DFT results

Within PBE, W2CrO9 (Cmmm) is found to have a ρ_calc of 5.334 g/cm3, a ⟨d_NN⟩ of 1.866 angstrom, a lattice constant a of 7.435 angstrom, a unit-cell parameter b of 12.45 angstrom, a lattice parameter c of 3.790 angstrom and an avg. NN distance at the Cr site (6 neighbors) of 1.840 angstrom.